Relaxed structures from a DFT study of these cases:
- a Si dangling bond (backed by three Si) with B in place of the Si near the interface of Si2N2O on Si(001)
- a Si dangling bond (backed by three Si) near the interface of Si2N2O on Si(001)

They can include metastable forms and reference structures, such as a clean host or a free molecule. Learned potentials proposed many of the starting structures, and made any amorphous part.

A periodic cell (BH7N50O25Si160, charge -2), relaxed in r2SCAN:
243
Lattice="11.5491 0 0 0 11.5491 0 -0.0578 0.2343 28.0609" pbc="T T T"
O 7.332 7.496 0.125
N 11.331 0.221 0.174
N 3.5 3.313 0.373
Si 9.488 3.967 0.737
Si 6.538 11.468 0.684
Si 1.385 0.297 0.911
Si 5.101 3.691 0.934
Si 5.86 7.627 0.884
Si 1.109 7.741 0.921
Si 9.704 0.011 1.006
Si 2.079 4.017 1.164
B 10.625 7.721 1.337
Si 9.715 6.033 1.986
Si 1.858 9.752 2.011
Si 5.824 1.799 2.109
Si 9.822 9.437 2.086
Si 5.96 9.631 2.111
Si 9.548 2.039 2.225
Si 5.608 5.7 2.195
Si 1.906 5.999 2.341
Si 1.663 2.068 2.41
Si 3.871 9.73 3.345
Si 7.72 5.829 3.382
Si 3.805 1.908 3.479
Si 7.864 9.575 3.487
Si 7.652 1.975 3.576
Si 11.471 5.78 3.573
Si 0.056 9.704 3.571
Si 11.354 2.02 3.741
Si 3.816 5.919 3.662
Si 7.7 3.949 4.849
Si 3.836 3.879 4.857
Si -0.009 7.747 4.902
Si 7.696 7.695 4.883
Si 3.867 7.881 4.902
Si 7.73 11.539 4.857
Si 3.825 11.569 4.862
Si 11.505 0.042 4.986
Si 11.487 3.938 5.028
Si 5.767 3.932 6.213
Si 5.777 11.584 6.21
Si 1.923 0.052 6.275
Si 1.931 3.878 6.261
Si 9.553 3.924 6.317
Si 9.611 7.738 6.283
Si 1.924 7.774 6.264
Si 5.781 7.791 6.275
Si 9.584 11.582 6.318
Si 1.935 1.978 7.631
Si 5.782 1.991 7.568
Si 9.586 1.984 7.646
Si 1.945 5.815 7.598
Si 5.747 5.831 7.614
Si 1.911 9.687 7.642
Si 5.77 9.711 7.64
Si 9.591 5.829 7.671
Si 9.58 9.662 7.667
Si -0.011 1.99 8.977
Si 3.866 2.006 8.968
Si 7.663 1.994 8.999
Si 0.015 5.792 8.968
Si 3.833 5.805 8.996
Si 7.657 5.821 9.013
Si -0.013 9.683 9.003
Si 3.84 9.708 9.004
Si 7.663 9.712 9.038
Si 0.011 7.716 10.311
Si 3.836 7.745 10.318
Si 7.65 7.754 10.347
Si -0.01 0.086 10.352
Si 3.852 0.117 10.355
Si 7.666 0.107 10.398
Si 0.003 3.889 10.386
Si 3.829 3.89 10.4
Si 7.667 3.891 10.404
Si 9.619 7.722 11.629
Si 9.621 0.099 11.718
Si 1.923 0.16 11.711
Si 5.728 7.715 11.701
Si 1.925 7.753 11.683
Si 5.737 0.118 11.766
Si 1.904 3.89 11.8
Si 5.74 3.873 11.782
Si 9.619 3.883 11.752
Si 9.63 9.649 12.944
Si 1.914 9.738 12.947
Si 5.703 9.667 12.984
Si 5.753 5.806 13.111
Si 1.931 5.864 13.104
Si 9.582 5.851 13.052
Si 5.726 2.003 13.248
Si 9.661 1.975 13.172
Si 1.897 1.992 13.254
Si 7.673 9.537 14.209
Si 3.779 9.692 14.34
Si 0.007 9.819 14.278
Si 11.502 5.985 14.386
Si 7.738 1.936 14.528
Si 3.857 5.799 14.51
Si 7.684 5.771 14.47
Si -0.027 2.035 14.691
Si 3.795 1.983 14.709
Si 7.661 11.365 15.596
Si 7.603 7.743 15.737
Si 3.78 7.8 15.725
Si -0.017 7.991 15.669
Si 7.824 3.885 15.909
Si 0.007 4.185 15.851
Si 3.801 11.44 15.912
Si 11.442 11.488 15.944
Si 3.809 4.003 16.088
Si 9.56 8.218 16.913
Si 5.849 10.689 16.899
Si 1.857 7.864 17.088
Si 5.653 8.174 17.069
Si 5.896 3.671 17.229
Si 9.365 11.116 17.169
Si 9.741 4.419 17.323
Si 1.803 4.645 17.329
Si 1.831 11.103 17.262
O 9.285 1.005 18.009
N 1.69 6.303 18.043
N 1.909 9.444 17.994
N 9.098 9.588 18.062
N 6.082 2.193 18.27
H 10.081 3.355 18.292
O 5.321 7.268 18.446
O 1.497 3.506 18.496
Si 9.77 6.581 18.471
N 1.932 0.657 18.613
N 6.303 4.694 18.636
Si 6.151 0.493 18.731
N 8.259 7.152 19.106
Si 1.728 2.205 19.423
Si 5.5 5.979 19.44
Si 8.847 1.457 19.492
Si 6.638 3.262 19.511
Si 8.295 8.849 19.488
N 4.853 11.21 19.615
Si 3.312 0.341 19.726
Si 1.118 6.552 19.697
N 11.02 7.041 19.657
Si 1.656 9.453 19.697
N 7.494 0.478 19.883
H 7.919 6.673 19.935
N 3.372 2.052 19.973
N 8.238 3.016 19.973
N 4.108 5.138 20.019
O 6.812 9.385 19.951
O 0.075 9.653 20.034
O 10.122 1.169 20.449
N 2.104 7.911 20.358
N 2.513 10.627 20.623
Si 4.117 3.411 20.678
Si 10.841 8.4 20.729
N 1.343 5.308 20.796
Si 5.507 10.015 20.767
N 0.806 2.484 20.936
O 5.71 3.117 20.853
O 6.262 6.479 20.853
N 9.224 8.792 20.952
Si 2.999 5.472 21.269
N 4.72 8.596 21.454
Si 7.487 0.342 21.602
Si 10.844 2.068 21.597
Si 8.428 3.268 21.69
O 10.04 3.498 21.782
Si 1.343 3.889 21.796
Si 3.067 8.134 21.834
N 3.059 3.874 21.893
N 6.018 11.148 22
H 7.694 4.447 22.131
Si 5.9 7.456 22.133
O -0.031 8.193 22.193
Si 2.41 10.782 22.301
N 8.711 10.984 22.341
N 8.031 1.776 22.496
N 3.051 6.585 22.541
Si 8.679 9.301 22.493
O 3.602 0.193 22.72
N 7.165 8.48 22.76
O 1.067 11.446 22.848
N 2.582 9.264 23.017
Si 5.118 0.342 23.231
N 10.742 1.43 23.219
Si 9.13 0.72 23.423
N 5.142 2.054 23.395
N 0.783 4.237 23.419
H 6.021 2.548 23.47
N 5.373 6.408 23.502
H 6.815 8.775 23.673
Si 11.079 8.065 23.753
Si 0.806 1.106 23.906
O 7.941 6.08 23.912
N 10.513 6.49 23.936
N 9.722 9.125 23.922
N 2.178 2.154 23.977
Si 3.761 5.995 24.035
Si 3.842 2.621 24.326
Si 11.285 5.075 24.392
N 3.471 4.336 24.47
Si 6.518 5.971 24.648
Si 1.855 3.721 24.724
Si 2.151 9.353 24.677
N 0.849 8.194 24.848
N 5.387 11.358 24.82
Si 9.208 5.958 24.868
H 1.701 10.683 24.942
N 8.511 11.566 24.909
N 9.848 4.354 25.021
H 5.23 10.406 25.121
O 6.523 4.459 25.225
Si 9.203 10.039 25.296
N 3.184 6.817 25.436
O 0.553 0.724 25.459
N 0.724 5.447 25.803
O 6.456 7.101 25.819
O 3.365 9.32 25.817
Si 1.476 6.957 25.882
N 4.115 2.071 25.981
Si 5.407 0.971 26.085
N 6.853 1.95 26.142
O 8.078 9.198 26.128
N 9.784 1.74 26.324
O 8.968 6.735 26.281
O 10.417 10.493 26.279
Si 8.249 0.979 26.386
N 1.622 3.198 26.369
Si 9.745 3.434 26.46
Si 10.974 0.483 26.563
Si 6.864 3.618 26.605
Si 7.716 7.715 26.648
Si 3.455 7.955 26.727
Si 2.936 2.407 27.176
Si 0.797 4.395 27.28
N 8.355 3.897 27.358
N 1.875 7.633 27.417
O 5.442 11.646 27.463
O 5.761 4.224 27.575
N 10.773 4.006 27.688
O 2.419 0.977 27.804
O 4.661 8.011 27.761
N 8.135 0.272 28.001

A periodic cell (BH7N50O25Si160, charge -1, net moment 1 μB), relaxed in r2SCAN:
243
Lattice="11.5491 0 0 0 11.5491 0 -0.0578 0.2343 28.0609" pbc="T T T"
O 7.339 7.496 0.128
N 11.335 0.223 0.171
N 3.502 3.321 0.377
Si 9.499 3.96 0.731
Si 6.539 11.466 0.678
Si 1.388 0.302 0.904
Si 5.103 3.694 0.934
Si 5.864 7.625 0.88
Si 1.121 7.741 0.913
Si 9.711 0.01 0.996
Si 2.075 4.019 1.159
B 10.602 7.725 1.286
Si 9.709 6.021 1.991
Si 1.86 9.755 2.015
Si 5.823 1.799 2.107
Si 9.822 9.445 2.091
Si 5.962 9.63 2.109
Si 9.538 2.034 2.226
Si 5.607 5.701 2.198
Si 1.904 5.997 2.348
Si 1.667 2.069 2.409
Si 7.718 5.825 3.392
Si 3.874 9.731 3.351
Si 3.807 1.905 3.478
Si 7.861 9.571 3.493
Si 7.646 1.974 3.579
Si 11.47 5.768 3.585
Si 0.058 9.712 3.579
Si 11.354 2.023 3.738
Si 3.817 5.921 3.666
Si 3.835 3.876 4.854
Si 7.697 3.944 4.856
Si -0.009 7.748 4.903
Si 7.695 7.694 4.886
Si 3.866 7.882 4.904
Si 7.726 11.538 4.859
Si 3.824 11.569 4.862
Si 11.503 0.045 4.984
Si 11.48 3.934 5.034
Si 5.762 3.932 6.215
Si 5.774 11.582 6.212
Si 1.919 0.052 6.272
Si 1.93 3.878 6.259
Si 9.548 3.921 6.323
Si 9.61 7.736 6.283
Si 1.924 7.773 6.263
Si 5.78 7.791 6.276
Si 9.581 11.58 6.318
Si 1.927 1.978 7.633
Si 5.776 1.992 7.569
Si 1.943 5.813 7.6
Si 5.744 5.83 7.617
Si 1.904 9.686 7.644
Si 5.769 9.711 7.643
Si 9.581 1.98 7.65
Si 9.59 5.827 7.676
Si 9.58 9.662 7.671
Si -0.016 1.988 8.981
Si 3.86 2.007 8.967
Si 7.658 1.993 8.998
Si 0.014 5.79 8.971
Si 3.83 5.805 8.998
Si 7.654 5.822 9.016
Si -0.016 9.681 9.009
Si 3.837 9.706 9.005
Si 7.661 9.711 9.042
Si 0.008 7.712 10.313
Si 3.831 7.744 10.319
Si 7.647 7.754 10.349
Si 3.845 0.118 10.354
Si 7.662 0.109 10.398
Si -0.002 3.887 10.387
Si 3.826 3.889 10.399
Si 7.663 3.89 10.402
Si -0.014 11.633 10.354
Si 9.616 7.721 11.63
Si 9.617 0.099 11.721
Si 1.919 0.157 11.713
Si 5.724 7.717 11.702
Si 1.922 7.752 11.685
Si 5.731 0.118 11.768
Si 1.901 3.889 11.803
Si 5.737 3.872 11.784
Si 9.615 3.884 11.755
Si 9.627 9.648 12.945
Si 1.909 9.735 12.949
Si 5.698 9.667 12.984
Si 5.749 5.807 13.111
Si 1.926 5.864 13.107
Si 9.578 5.852 13.053
Si 9.659 1.975 13.175
Si 1.894 1.99 13.256
Si 5.723 2.003 13.252
Si 7.67 9.537 14.206
Si 3.775 9.692 14.339
Si 0.003 9.82 14.279
Si 11.496 5.986 14.386
Si 7.736 1.935 14.528
Si 3.853 5.797 14.508
Si 7.68 5.771 14.469
Si -0.029 2.035 14.69
Si 3.792 1.981 14.708
Si 7.66 11.363 15.596
Si 7.599 7.744 15.736
Si 3.777 7.799 15.724
Si -0.02 7.992 15.67
Si 7.82 3.885 15.908
Si 0.003 4.188 15.851
Si 3.798 11.438 15.912
Si 11.441 11.489 15.944
Si 3.807 4.002 16.089
Si 9.556 8.218 16.914
Si 5.847 10.691 16.902
Si 1.855 7.865 17.089
Si 5.65 8.172 17.07
Si 5.895 3.674 17.234
Si 9.364 11.118 17.171
Si 9.739 4.417 17.325
Si 1.8 4.644 17.332
Si 1.829 11.103 17.264
O 9.284 1.007 18.006
N 1.69 6.303 18.039
N 1.909 9.443 17.99
N 9.098 9.588 18.059
N 6.083 2.195 18.269
H 10.079 3.348 18.288
O 5.319 7.268 18.444
O 1.492 3.504 18.493
Si 9.769 6.58 18.472
N 1.932 0.658 18.611
N 6.304 4.697 18.635
Si 6.153 0.496 18.733
N 8.258 7.152 19.102
Si 1.727 2.205 19.424
Si 5.499 5.98 19.441
Si 8.848 1.46 19.491
Si 6.64 3.265 19.512
Si 8.296 8.849 19.488
N 4.855 11.212 19.613
Si 3.314 0.342 19.724
Si 1.118 6.553 19.697
N 11.02 7.042 19.653
Si 1.656 9.453 19.696
N 7.496 0.48 19.881
H 7.916 6.673 19.93
O 6.812 9.386 19.945
N 3.372 2.053 19.969
N 8.24 3.02 19.973
N 4.107 5.139 20.016
O 0.075 9.653 20.03
O 10.123 1.17 20.447
N 2.105 7.911 20.356
N 2.515 10.628 20.62
Si 4.117 3.412 20.676
Si 10.842 8.401 20.727
N 1.342 5.309 20.795
Si 5.508 10.014 20.765
N 0.807 2.484 20.936
O 5.71 3.119 20.852
O 6.263 6.479 20.851
N 9.224 8.793 20.95
Si 2.999 5.472 21.268
N 4.722 8.595 21.451
Si 7.49 0.342 21.601
Si 10.845 2.067 21.597
Si 8.431 3.27 21.692
O 10.043 3.498 21.784
Si 1.342 3.89 21.794
Si 3.07 8.134 21.832
N 3.059 3.874 21.892
N 6.021 11.146 21.998
H 7.697 4.448 22.135
Si 5.902 7.457 22.133
O -0.03 8.193 22.191
Si 2.414 10.781 22.298
N 8.713 10.984 22.341
N 8.034 1.776 22.496
N 3.052 6.585 22.54
Si 8.68 9.301 22.492
O 3.605 0.193 22.717
N 7.167 8.48 22.759
O 1.07 11.442 22.846
N 2.587 9.264 23.015
Si 5.122 0.339 23.228
N 10.746 1.429 23.219
Si 9.133 0.72 23.421
N 5.15 2.051 23.395
N 0.786 4.237 23.422
H 6.03 2.545 23.461
N 5.375 6.41 23.504
H 6.816 8.777 23.671
Si 11.082 8.067 23.75
Si 0.81 1.102 23.902
O 7.944 6.084 23.916
N 10.517 6.491 23.937
N 9.723 9.125 23.922
N 2.186 2.148 23.976
Si 3.763 5.995 24.032
Si 3.852 2.621 24.323
Si 11.288 5.077 24.395
N 3.476 4.335 24.467
Si 1.863 3.712 24.712
Si 6.519 5.973 24.65
Si 2.158 9.356 24.674
N 0.852 8.201 24.847
N 5.391 11.359 24.819
Si 9.212 5.961 24.869
H 1.717 10.689 24.943
N 8.515 11.566 24.91
N 9.85 4.355 25.024
H 5.237 10.406 25.121
O 6.529 4.46 25.23
Si 9.206 10.038 25.294
N 3.183 6.812 25.438
O 0.558 0.725 25.458
N 0.711 5.462 25.814
O 6.457 7.1 25.825
O 3.373 9.317 25.815
Si 1.475 6.963 25.878
N 4.122 2.076 25.982
Si 5.41 0.972 26.083
O 8.082 9.199 26.131
N 6.857 1.95 26.151
N 9.786 1.739 26.328
O 8.972 6.734 26.286
O 10.419 10.492 26.283
Si 8.252 0.977 26.384
N 1.629 3.207 26.365
Si 9.749 3.433 26.459
Si 10.976 0.483 26.557
Si 6.869 3.619 26.609
Si 7.719 7.715 26.647
Si 3.46 7.953 26.722
Si 2.941 2.414 27.172
Si 0.798 4.401 27.271
N 8.361 3.897 27.367
N 1.878 7.639 27.416
O 5.443 11.644 27.461
O 5.769 4.229 27.581
N 10.78 3.997 27.69
O 2.424 0.985 27.805
O 4.658 8.004 27.767
N 8.138 0.267 28.004

A periodic cell (BH7N50O25Si160, charge +1, net moment 1 μB), relaxed in r2SCAN:
243
Lattice="11.5491 0 0 0 11.5491 0 -0.0578 0.2343 28.0609" pbc="T T T"
O 7.358 7.507 0.13
N 11.336 0.224 0.167
N 3.502 3.332 0.37
Si 9.515 3.93 0.716
Si 6.545 11.469 0.67
Si 1.389 0.321 0.891
Si 5.103 3.693 0.927
Si 5.878 7.625 0.871
Si 1.192 7.753 0.908
Si 9.723 0.026 0.973
Si 2.073 4.026 1.139
B 10.592 7.726 1.367
Si 9.679 5.985 2.018
Si 1.878 9.773 2.02
Si 5.818 1.798 2.109
Si 9.795 9.467 2.129
Si 5.958 9.632 2.103
Si 9.527 2.031 2.241
Si 5.611 5.701 2.194
Si 1.677 2.082 2.411
Si 1.915 5.992 2.356
Si 7.693 5.821 3.414
Si 3.885 9.738 3.358
Si 3.809 1.903 3.48
Si 7.829 9.574 3.513
Si 7.632 1.972 3.585
Si 11.487 5.793 3.602
Si 0.085 9.701 3.589
Si 11.358 2.029 3.73
Si 3.832 5.927 3.67
Si 3.829 3.877 4.857
Si 7.684 3.938 4.873
Si 7.691 7.692 4.901
Si 0.001 7.758 4.94
Si 3.869 7.886 4.911
Si 7.713 11.541 4.875
Si 3.823 11.573 4.871
Si 11.489 0.049 4.982
Si 11.461 3.94 5.037
Si 5.751 3.931 6.225
Si 5.765 11.584 6.225
Si 1.922 3.888 6.255
Si 9.536 3.924 6.332
Si 9.605 7.74 6.294
Si 1.937 7.775 6.281
Si 5.777 7.792 6.286
Si 1.912 11.596 6.269
Si 9.571 11.579 6.322
Si 1.911 1.978 7.628
Si 5.766 1.992 7.58
Si 1.941 5.814 7.612
Si 5.739 5.831 7.625
Si 9.579 1.98 7.656
Si 9.588 5.831 7.686
Si 1.903 9.69 7.655
Si 5.766 9.712 7.653
Si 9.579 9.665 7.681
Si 3.848 2.006 8.966
Si 7.653 1.995 9.001
Si 11.528 1.989 8.986
Si 0.011 5.789 8.978
Si 3.83 5.803 9.006
Si 7.65 5.821 9.021
Si -0.018 9.682 9.015
Si 3.836 9.709 9.012
Si 7.66 9.712 9.047
Si 0.005 7.714 10.315
Si 3.828 7.745 10.322
Si 3.84 0.117 10.355
Si 7.66 0.109 10.4
Si -0.005 3.887 10.389
Si 3.819 3.886 10.4
Si 7.661 3.891 10.404
Si 7.646 7.756 10.351
Si -0.016 11.634 10.357
Si 9.615 7.718 11.632
Si 9.615 0.099 11.723
Si 1.917 0.159 11.715
Si 5.723 7.714 11.703
Si 1.919 7.75 11.685
Si 5.729 0.121 11.768
Si 1.897 3.888 11.803
Si 5.733 3.868 11.784
Si 9.613 3.882 11.756
Si 9.625 9.648 12.941
Si 1.907 9.735 12.943
Si 5.697 9.668 12.981
Si 5.749 5.804 13.108
Si 9.575 5.849 13.052
Si 1.925 5.862 13.104
Si 9.656 1.976 13.174
Si 1.892 1.99 13.254
Si 5.722 2.001 13.251
Si 7.671 9.532 14.208
Si 3.771 9.691 14.336
Si 0.004 9.821 14.278
Si 11.497 5.984 14.384
Si 7.734 1.933 14.529
Si 3.851 5.795 14.506
Si 7.679 5.765 14.468
Si -0.029 2.036 14.689
Si 3.789 1.982 14.707
Si 7.655 11.362 15.591
Si 7.596 7.738 15.734
Si 3.777 7.797 15.717
Si -0.024 7.99 15.663
Si 0.001 4.186 15.847
Si 7.82 3.882 15.907
Si 3.799 11.437 15.905
Si 11.438 11.491 15.936
Si 3.808 4 16.084
Si 9.557 8.214 16.91
Si 5.844 10.688 16.9
Si 1.855 7.862 17.087
Si 5.647 8.169 17.07
Si 5.895 3.669 17.236
Si 9.365 11.115 17.172
Si 9.74 4.414 17.325
Si 1.8 4.644 17.331
Si 1.826 11.101 17.263
O 9.284 1.005 17.999
N 1.691 6.303 18.032
N 1.906 9.441 17.981
N 9.099 9.584 18.049
N 6.088 2.194 18.265
H 10.087 3.342 18.282
O 5.319 7.266 18.44
O 1.494 3.503 18.488
Si 9.772 6.576 18.472
N 1.934 0.656 18.604
N 6.305 4.694 18.63
Si 6.157 0.496 18.731
N 8.26 7.148 19.094
Si 1.73 2.203 19.42
Si 5.501 5.977 19.438
Si 8.852 1.461 19.487
Si 6.645 3.264 19.512
Si 8.297 8.844 19.484
N 11.024 7.04 19.647
N 4.86 11.209 19.605
Si 3.319 0.341 19.717
Si 1.121 6.553 19.694
Si 1.658 9.451 19.692
N 7.502 0.478 19.875
H 7.915 6.668 19.921
O 6.814 9.383 19.93
N 3.376 2.051 19.961
N 8.246 3.02 19.97
N 4.108 5.136 20.011
O 0.077 9.651 20.02
N 2.11 7.909 20.349
O 10.129 1.167 20.44
N 2.521 10.626 20.611
Si 4.119 3.409 20.67
Si 10.846 8.401 20.721
O 5.713 3.116 20.849
N 1.344 5.309 20.793
O 6.268 6.473 20.848
Si 5.513 10.008 20.755
N 0.812 2.482 20.933
N 9.227 8.787 20.945
Si 3.003 5.469 21.264
N 4.728 8.589 21.443
Si 7.496 0.338 21.594
Si 10.849 2.064 21.589
Si 8.438 3.27 21.688
O 10.051 3.495 21.784
Si 1.343 3.891 21.786
Si 3.077 8.129 21.824
N 3.06 3.869 21.887
N 6.029 11.137 21.99
H 7.703 4.446 22.136
Si 5.907 7.453 22.126
O -0.022 8.197 22.185
Si 2.423 10.777 22.288
N 8.718 10.98 22.338
N 8.041 1.773 22.49
N 3.057 6.581 22.537
Si 8.684 9.296 22.485
O 3.613 11.737 22.713
N 7.167 8.483 22.752
O 1.074 11.426 22.841
N 2.599 9.261 23.007
Si 5.131 0.328 23.22
N 10.755 1.424 23.215
Si 9.141 0.718 23.409
N 5.171 2.039 23.394
H 6.05 2.538 23.423
N 0.795 4.24 23.43
N 5.381 6.407 23.505
H 6.787 8.827 23.635
Si 11.093 8.073 23.743
Si 0.817 1.089 23.889
O 7.952 6.099 23.927
N 10.529 6.496 23.938
N 9.729 9.123 23.919
N 2.203 2.127 23.968
Si 3.769 5.987 24.023
Si 3.874 2.614 24.308
Si 11.299 5.084 24.402
N 3.488 4.323 24.456
Si 6.525 5.971 24.648
Si 1.882 3.683 24.679
Si 2.178 9.364 24.662
N 0.862 8.219 24.846
N 5.399 11.351 24.816
Si 9.224 5.973 24.872
H 1.765 10.704 24.945
N 8.526 11.564 24.907
N 9.855 4.362 25.028
H 5.227 10.401 25.121
O 6.545 4.458 25.232
Si 9.21 10.033 25.286
N 3.182 6.794 25.443
O 0.564 0.719 25.452
N 0.671 5.503 25.848
O 6.453 7.088 25.839
O 3.4 9.306 25.801
Si 1.475 6.976 25.872
N 4.133 2.077 25.977
Si 5.416 0.967 26.073
O 8.083 9.203 26.133
N 6.866 1.946 26.16
N 9.79 1.737 26.332
N 1.635 3.226 26.345
O 8.985 6.746 26.296
O 10.415 10.485 26.296
Si 8.259 0.971 26.371
Si 9.757 3.431 26.449
Si 10.978 0.477 26.541
Si 6.877 3.617 26.605
Si 7.717 7.718 26.637
Si 3.481 7.945 26.704
Si 2.947 2.427 27.15
Si 0.8 4.413 27.25
N 8.371 3.894 27.374
N 1.888 7.657 27.412
O 5.45 11.643 27.46
O 5.782 4.225 27.587
N 10.795 3.973 27.694
O 2.421 1.004 27.799
O 4.661 7.992 27.774
N 8.15 0.263 28.011

A periodic cell (BH7N50O25Si160, charge +2), relaxed in r2SCAN:
243
Lattice="11.5491 0 0 0 11.5491 0 -0.0578 0.2343 28.0609" pbc="T T T"
O 7.359 7.508 0.131
N 11.336 0.225 0.169
N 3.498 3.335 0.373
Si 9.513 3.933 0.71
Si 6.548 11.469 0.665
Si 1.388 0.323 0.888
Si 5.098 3.691 0.928
Si 5.88 7.625 0.867
Si 1.192 7.754 0.904
Si 9.724 0.029 0.971
Si 2.069 4.03 1.135
B 10.592 7.728 1.37
Si 9.679 5.985 2.02
Si 1.879 9.773 2.025
Si 5.815 1.796 2.118
Si 9.796 9.469 2.132
Si 5.957 9.632 2.108
Si 9.527 2.037 2.241
Si 5.616 5.702 2.197
Si 1.68 2.085 2.416
Si 1.915 5.993 2.359
Si 7.696 5.821 3.415
Si 3.886 9.739 3.359
Si 3.809 1.9 3.484
Si 7.829 9.576 3.512
Si 7.634 1.969 3.586
Si 11.486 5.795 3.602
Si 0.086 9.702 3.59
Si 11.358 2.028 3.731
Si 3.833 5.925 3.668
Si 3.828 3.877 4.863
Si 7.684 3.938 4.878
Si 7.694 7.691 4.902
Si 0.002 7.758 4.944
Si 3.869 7.885 4.914
Si 7.714 11.54 4.88
Si 3.826 11.57 4.878
Si 11.492 0.05 4.987
Si 11.464 3.942 5.041
Si 5.753 3.929 6.228
Si 5.768 11.585 6.229
Si 1.923 3.886 6.26
Si 9.537 3.921 6.333
Si 9.606 7.741 6.295
Si 1.939 7.774 6.283
Si 5.78 7.792 6.284
Si 1.914 11.596 6.273
Si 9.573 11.58 6.324
Si 1.913 1.976 7.634
Si 5.766 1.991 7.585
Si 1.942 5.815 7.616
Si 5.741 5.831 7.626
Si 9.581 1.979 7.66
Si 9.591 5.832 7.686
Si 1.906 9.689 7.657
Si 5.769 9.71 7.655
Si 9.582 9.665 7.682
Si 3.851 2.005 8.97
Si 7.655 1.995 9.004
Si 11.529 1.989 8.988
Si 0.011 5.787 8.978
Si 3.833 5.801 9.007
Si 7.652 5.819 9.02
Si -0.016 9.683 9.015
Si 3.84 9.709 9.012
Si 7.663 9.711 9.047
Si 0.007 7.715 10.313
Si 3.831 7.746 10.321
Si 7.65 7.756 10.349
Si 3.841 0.114 10.356
Si 7.662 0.106 10.4
Si -0.005 3.887 10.388
Si 3.82 3.885 10.401
Si 7.662 3.891 10.405
Si -0.014 11.633 10.357
Si 9.617 7.716 11.633
Si 9.618 0.098 11.723
Si 1.919 0.16 11.713
Si 5.727 7.711 11.703
Si 1.92 7.75 11.682
Si 5.732 0.12 11.769
Si 1.897 3.889 11.802
Si 5.734 3.868 11.785
Si 9.615 3.882 11.755
Si 9.625 9.646 12.939
Si 1.908 9.735 12.937
Si 5.7 9.666 12.981
Si 5.751 5.803 13.107
Si 9.575 5.847 13.051
Si 1.925 5.861 13.1
Si 1.893 1.991 13.25
Si 5.721 1.998 13.248
Si 9.655 1.976 13.171
Si 7.676 9.528 14.213
Si 3.769 9.69 14.335
Si 0.009 9.822 14.277
Si 11.499 5.983 14.384
Si 7.735 1.933 14.53
Si 3.849 5.796 14.504
Si 7.681 5.761 14.469
Si -0.027 2.038 14.687
Si 3.788 1.984 14.706
Si 7.65 11.363 15.588
Si 7.594 7.732 15.737
Si 3.776 7.796 15.713
Si -0.029 7.99 15.659
Si -0.001 4.186 15.844
Si 7.819 3.88 15.908
Si 3.799 11.438 15.899
Si 11.435 11.495 15.929
Si 3.808 4 16.08
Si 9.557 8.214 16.912
Si 5.841 10.687 16.902
Si 1.853 7.862 17.09
Si 5.643 8.167 17.072
Si 5.893 3.667 17.24
Si 9.363 11.114 17.177
Si 9.74 4.413 17.327
Si 1.799 4.647 17.335
Si 1.822 11.101 17.267
O 9.281 1.005 17.996
N 1.69 6.306 18.03
N 1.901 9.441 17.977
N 9.096 9.582 18.044
N 6.088 2.193 18.263
H 10.094 3.341 18.281
O 5.316 7.264 18.438
O 1.495 3.503 18.485
Si 9.771 6.575 18.476
N 1.933 0.656 18.6
N 6.305 4.694 18.629
Si 6.157 0.497 18.735
N 8.258 7.148 19.09
Si 1.729 2.204 19.42
Si 5.499 5.976 19.44
Si 8.852 1.461 19.488
Si 6.645 3.263 19.513
Si 8.294 8.842 19.487
N 11.023 7.039 19.646
N 4.858 11.207 19.602
Si 3.318 0.341 19.718
Si 1.12 6.554 19.699
Si 1.655 9.452 19.694
N 7.502 0.478 19.874
H 7.909 6.667 19.916
O 6.811 9.384 19.923
N 3.375 2.051 19.957
N 8.247 3.021 19.967
N 4.106 5.135 20.008
O 0.073 9.651 20.014
N 2.108 7.91 20.348
O 10.13 1.165 20.436
N 2.517 10.627 20.609
Si 4.119 3.407 20.67
Si 10.844 8.402 20.722
O 5.712 3.114 20.848
N 1.344 5.308 20.791
O 6.269 6.472 20.846
Si 5.512 10.006 20.755
N 0.811 2.481 20.931
N 9.225 8.786 20.944
Si 3.003 5.467 21.264
N 4.727 8.587 21.44
Si 7.496 0.338 21.594
Si 10.849 2.063 21.588
Si 8.44 3.271 21.688
O 10.053 3.495 21.781
Si 1.342 3.89 21.786
Si 3.078 8.128 21.824
N 3.059 3.868 21.886
N 6.028 11.137 21.988
H 7.704 4.448 22.135
Si 5.907 7.452 22.126
O -0.022 8.2 22.184
Si 2.423 10.777 22.288
N 8.717 10.979 22.337
N 8.042 1.773 22.487
N 3.055 6.58 22.537
Si 8.682 9.296 22.487
O 3.613 0.191 22.707
N 7.165 8.485 22.75
O 1.074 11.424 22.842
N 2.601 9.261 23.007
Si 5.131 0.328 23.218
N 10.755 1.424 23.214
Si 9.142 0.717 23.407
N 5.173 2.038 23.394
H 6.052 2.537 23.424
N 0.794 4.24 23.429
N 5.379 6.408 23.505
H 6.777 8.838 23.627
Si 11.093 8.075 23.743
Si 0.817 1.088 23.888
O 7.951 6.1 23.928
N 10.529 6.498 23.936
N 9.729 9.124 23.92
N 2.204 2.125 23.968
Si 3.768 5.986 24.023
Si 3.875 2.615 24.306
Si 11.298 5.085 24.4
N 3.488 4.323 24.456
Si 6.523 5.973 24.649
Si 1.883 3.682 24.675
Si 2.18 9.366 24.661
N 0.863 8.222 24.846
N 5.397 11.35 24.816
Si 9.224 5.976 24.871
H 1.771 10.707 24.945
N 8.527 11.565 24.906
N 9.855 4.363 25.027
H 5.226 10.4 25.119
O 6.541 4.46 25.235
Si 9.21 10.033 25.287
N 3.181 6.792 25.444
O 0.564 0.719 25.453
N 0.668 5.507 25.848
O 6.451 7.089 25.841
O 3.401 9.305 25.803
Si 1.473 6.978 25.869
N 4.133 2.078 25.978
Si 5.415 0.967 26.07
O 8.082 9.206 26.136
N 6.866 1.945 26.162
N 9.79 1.738 26.336
N 1.635 3.228 26.344
O 8.985 6.748 26.296
O 10.413 10.486 26.3
Si 8.26 0.972 26.367
Si 9.757 3.433 26.447
Si 10.978 0.477 26.538
Si 6.876 3.616 26.604
Si 7.717 7.719 26.635
Si 3.482 7.944 26.702
Si 2.945 2.43 27.146
Si 0.797 4.415 27.245
N 8.371 3.895 27.373
N 1.887 7.658 27.413
O 5.449 11.646 27.463
O 5.783 4.218 27.592
N 10.794 3.973 27.695
O 2.423 1.009 27.805
O 4.658 7.989 27.778
N 8.151 0.264 28.014
